Simulation summary

With hybrid DFT (HSE06), we obtain for the (001) surface of CaSe2O5 [C2/c] (13.4 Å film) a surface energy of 0.19 J/m2.
Calculations on the (11-20) AsGa4NP2 surface [P3m1] (slab thickness = 5.6 Å) with DFT (r2SCAN) (remark: doubtful: the reference from which the result counts may be unsound) yield a surface energy of 0.60 J/m2.
Calculations on the (0 1 0) Sc3SiTe2 surface [C2/m] (slab thickness = 6.0 Å) with DFT-PBEsol yield a surface energy of 1.49 J/m2.
Calculations on the (10-10) Ca2Pd surface [P-62m] (slab thickness = 6.8 Å) with DFT (r2SCAN) yield a surface energy of 0.51 J/m2.
With MACE-MPA-0 (machine-learned potential), we obtain for the (010) surface of B3PAsSb [Cm] (5.1 Å film) a surface energy of 0.84 J/m2.
With DFT (r2SCAN), we obtain for the (10-10) GeMn2 surface [P-62m] (slab thickness = 11.1 Å) a surface energy of 1.59 J/m2.
With SevenNet-l3i5 (machine-learned potential), we obtain for the (010) surface of CaAg3Ga3 [P21/m] (4.4 Å film) a surface energy of 0.59 J/m2.
Calculations on the (110) surface of Pb2SeTe [P2/m] (11.5 Å film) with DFT (r2SCAN) yield a surface energy of 0.37 J/m2.
Calculations on the (11-20) Al2La2Se surface [R-3m] (slab thickness = 8.7 Å) with DFT-PBEsol yield a surface energy of 1.22 J/m2.
Calculations on the (1 1 0) MnTa3 surface [P4/mmm] (slab thickness = 4.4 Å) with DFT-PBEsol yield a surface energy of 2.80 J/m2.
With DFT-PBEsol, we obtain for the (0 1 0) S2SbTe3Y6 surface [C2/m] (slab thickness = 6.2 Å) a surface energy of 1.02 J/m2.
Calculations on the (1 1 0) Al3CoNi3Pt surface [P4mm] (slab thickness = 4.0 Å) with DFT-PBEsol yield a surface energy of 2.04 J/m2.
With SevenNet-l3i5 (machine-learned potential), we obtain for the (0 0 1) potassium dithiomolybdate surface [C2/c] (slab thickness = 4.1 Å) a surface energy of 0.11 J/m2.
Calculations on the (0001) niobium(III) oxide surface [R-3] (slab thickness = 9.6 Å) with DFT-PBEsol yield a surface energy of 1.82 J/m2.
Calculations on the (1 0 0) H4PdRb2 surface [P4_2/mnm] (slab thickness = 8.7 Å) with AM05 (remark: doubtful: it includes the strain energy of another functional's geometry) yield a surface energy of 0.18 J/m2.
With DFT-PBEsol, we obtain for the (10-10) As2MoTa surface [P-3m1] (slab thickness = 5.7 Å) a surface energy of 1.41 J/m2.
Calculations on the (1 0 1) CrTi2 surface [I4/mmm] (slab thickness = 5.8 Å) with TM (remark: doubtful: it includes the strain energy of another functional's geometry) yield a surface energy of 2.80 J/m2.
Calculations on the (0 0 1) Fe3Pt4Ti2 surface [C2/m] (slab thickness = 7.7 Å) with EAM (force field) yield a surface energy of 2.47 J/m2.
Calculations on the (1 1 0) CrMn2Ni surface [P4/mmm] (slab thickness = 4.1 Å) with optB88-vdW (remark: doubtful: it includes the strain energy of another functional's geometry) yield a surface energy of 2.37 J/m2.
Calculations on the (110) surface of Mg2NbPd3 [P4/mmm] (8.2 Å film) with DFT (LDA) (remark: doubtful: it includes the strain energy of another functional's geometry) yield a surface energy of 1.76 J/m2.
With hybrid DFT (HSE06), we obtain for the (0 0 1) Si6Ti2V surface [C222] (slab thickness = 12.9 Å) (remark: doubtful: it includes the strain energy of another functional's geometry) a surface energy of 2.12 J/m2.
With MACE-MPA-0 (machine-learned potential), we obtain for the (1 0 1) Se4Ti5 surface [I4/m] (slab thickness = 6.5 Å) a surface energy of 1.18 J/m2.
With DFT (LDA), we obtain for the (1 0 0) Ag3Mg2O6Pt surface [C2/m] (slab thickness = 7.6 Å) (remark: doubtful: it includes the strain energy of another functional's geometry) a surface energy of 1.15 J/m2.
With hybrid DFT (HSE06), we obtain for the (0 0 1) ClHfSe2Tl surface [P2_1/m] (slab thickness = 8.5 Å) a surface energy of 0.06 J/m2.
Calculations on the (0 1 0) barium stannate surface [C2/c] (slab thickness = 10.4 Å) with BLYP (remark: doubtful: it includes the strain energy of another functional's geometry) yield a surface energy of 0.76 J/m2.
Calculations on the (1 1 1) surface of cesium hexabromotungstate(IV) [Fm-3m] (slab thickness = 18.3 Å) with r2SCAN+D3(BJ)-ATM yield a surface energy of 0.15 J/m2.
Calculations on the (1 0 0) CaIr2ScTa surface [I-4m2] (slab thickness = 4.3 Å) with r2SCAN+rVV10 yield a surface energy of 1.72 J/m2.
Calculations on the (1 0 1) Ga4MoRh5 surface [P4/mmm] (slab thickness = 11.3 Å) with hybrid DFT (HSE06) (remark: doubtful: it includes the strain energy of another functional's geometry) yield a surface energy of 2.17 J/m2.
With optPBE-vdW, we obtain for the (001) surface of IrPTe [P21/c] (6.0 Å film) a surface energy of 0.99 J/m2.
With SevenNet-0 (machine-learned potential), we obtain for the (1 1 0) InRhRuTi surface [F-43m] (slab thickness = 4.4 Å) a surface energy of 1.15 J/m2.
Calculations on the (0001) Ir3Ta surface [R-3m] (slab thickness = 4.5 Å) with HSE12s (remark: doubtful: it includes the strain energy of another functional's geometry) yield a surface energy of 2.95 J/m2.
With DFT (r2SCAN), we obtain for the (1 0 0) CoCsCuS2 surface [I-4m2] (slab thickness = 7.7 Å) (remark: doubtful: it includes the strain energy of another functional's geometry) a surface energy of 0.40 J/m2.